Simulation summary

formula	case	theory	remark	reacting Mo-N distance at the transition state [Å]	reacting Mo-C distance at the transition state [Å]
amorphous Si3N4 with 4.3 NH2 and 4.3 NH per nm²	reaction Mo(CO)6 → Mo(CO)5* + CO at a full inhibitor layer of 1,2,4-triazole (bound by triazole + NH2* → C2H2N3* + NH3; 3.4 per nm²), less one molecule per cell,, 1.16 nm² cell	r²SCAN+rVV10	one patch of a glass that a learned potential made; the slab has a lower form	3.11	2.96